We ran r²SCAN on AlGa$_2$Pt$_2$NiTi$_3$ in Amm2, no. 38 and found that its magnetic moment per atom is 0.00 Bohr magnetons per atom. When ZnPt$_2$Ni in I4/mmm, no. 139 is calculated with r²SCAN, the magnetic moment per atom is 0.34 Bohr magnetons per atom. We ran r2SCAN+U on Cr$_2$Ga$_4$O$_9$ in P$\bar{3}$c1, no. 165 and found that its magnetic moment per atom is 0.00 Bohr magnetons per atom. We ran r²SCAN on TiCoPdZn in P4mm and found that its magnetic moment per atom is 0.25 Bohr magnetons per atom. We ran r2SCAN+U on Mo$_2$FeLiO$_8$ in P$\bar{1}$, no. 2 and found that its magnetic moment per atom is 0.00 Bohr magnetons per atom. We ran r2SCAN+U on CrTi3Sb2(PO4)6 in P1 and found that its magnetic moment per atom is 0.06 Bohr magnetons per atom. We ran r2SCAN+U on Mn$_4$AgLa$_3$O$_{12}$ in P2, no. 3 and found that its magnetic moment per atom is 0.70 Bohr magnetons per atom. We ran r²SCAN on Mn$_2$Zr in P6$_3$/mmc, no. 194 and found that its magnetic moment per atom is 0.00 Bohr magnetons per atom.